First-principles data

orthorhombic Rh2Ge (space group Pnma, orthorhombic), r2SCAN-relaxed structure, b < a < c; PBEsol + Boltzmann transport with a constant mean free path (remark: not checked against measurements); transverse orbital magnetoresistance Δρ/ρ (averaged over three axes, with field times mean free path at 100 T nm): 2.8 %; transverse orbital magnetoresistance Δρ/ρ (averaged over three axes, with field times mean free path at 1000 T nm): 63 %; longitudinal orbital magnetoresistance Δρ/ρ (averaged over three axes, with field times mean free path at 100 T nm): 1.2 %; longitudinal orbital magnetoresistance Δρ/ρ (averaged over three axes, with field times mean free path at 1000 T nm): 22 %
the reaction N2H4* → NH2NH* + H* on Ni(111); RPBE//rev-vdW-DF2; activation barrier from the adsorbed reactant: 0.99 eV; energy of the transition state relative to the gas-phase reactant: 0.60 eV